- AgAl3Cu (space group I4mm), (110) slab, t_film = 5.9 Å: r2SCAN+D4 work function 4.44 eV
- C2GaNb4P (space group P-6m2), (11-20) slab, t_film = 4.8 Å: GGA-PBEsol density of states within about 0.2 eV of the Fermi level 0.639 states/eV per atom